At the PET-MAD-S 1.6 (machine-learned potential) level, Cd<sub>7</sub>S<sub>6</sub>Te (No. 166) shows a volume per atom of 21.2 Å³/atom.
At the DFT-r2SCAN level, Pt<sub>3</sub>Cu<sub>4</sub> (No. 160) (-1.5% biaxial strain in the (10-10) plane) shows a volume per atom of 13.2 Å³/atom.